According to r2SCAN, F on O's site next to interstitial H in α-quartz SiO2 (space group P3221) (charge 0, C1 symmetry, local vibrational mode: the highest of 4, mainly a stretch of Si-H) has a H→D isotope shift of the defect's harmonic vibrational frequency of -708.9 1/cm, a harmonic H/D frequency ratio with the defect's H replaced by D of 1.393 and an isotopic shift Δν in the harmonic approximation (³⁰Si relative to ²⁸Si at a site 1.44 Å from the H of the defect) of -2.4 1/cm.